DFT results

crystal, case, method, remark, "energy difference from the wurtzite phase, E − E_wurtzite [meV per formula unit]"
zinc blende AlN with Mg on 6.25% of the cation sites and W on 2.08% of the cation sites, "stress-free, one quasi-random Al44Mg3WN48 cell", PBEsol, not checked against measurements, 36.8
"Li-Ti co-doped h-BN-like GaN (4.17% Li, 8.33% Ti of cation sites), constrained to be planar", "stress-free, one quasi-random Ga42Ti4Li2N48 cell", LDA, not checked against measurements, 364.3
zb-ZnS:Mg with Mg on 16.7% of cation sites, "stress-free, one quasi-random Zn40Mg8S48 cell", HSE06 on r2SCAN+rVV10 geometries, not checked against measurements, 0.0
rock salt AlN with Mg on 25% of the cation sites and Zr on 25% of the cation sites, "stress-free, one quasi-random Al24Mg12Zr12N48 cell", LDA, the same calculation in r2SCAN+rVV10 missed its lab check, 35.1
"Sr-Hf co-doped h-BN-like GaN (12.5% Sr, 12.5% Hf of cation sites), constrained to be planar", "stress-free, one quasi-random Ga36Sr6Hf6N48 cell", HSE06 on r2SCAN+rVV10 geometries, not checked against measurements, 331.8
"Mg+Ti co-substituted rocksalt Al0.67Sc0.33N (cation-site fractions: 4.17% Mg, 4.17% Ti)", "stress-free, one quasi-random Al28Sc16Ti2Mg2N48 cell", HSE06 on r2SCAN+rVV10 geometries, the same calculation in r2SCAN+rVV10 missed its lab check, 71.0
"Be+Hf co-substituted rocksalt GaN (cation-site fractions: 12.5% Be, 12.5% Hf)", "stress-free, one quasi-random Ga36Be6Hf6N48 cell", r²SCAN, the same calculation in r2SCAN+rVV10 missed its lab check, 660.5
"Na-Ga co-doped h-BN-like ZnO (4.17% Na, 4.17% Ga of cation sites), constrained to be planar", "stress-free, one quasi-random Zn44Na2Ga2O48 cell", r²SCAN, not checked against measurements, 106.7
"Li-Al co-doped h-BN-like ZnO (16.7% Li, 16.7% Al of cation sites), constrained to be planar", "stress-free, one quasi-random Zn32Li8Al8O48 cell", r2SCAN+rVV10, not checked against measurements, 67.2
"Li+Si co-substituted rocksalt GaN (cation-site fractions: 4.17% Li, 8.33% Si)", "stress-free, one quasi-random Ga42Si4Li2N48 cell", PBEsol, the same calculation in r2SCAN+rVV10 missed its lab check, 776.1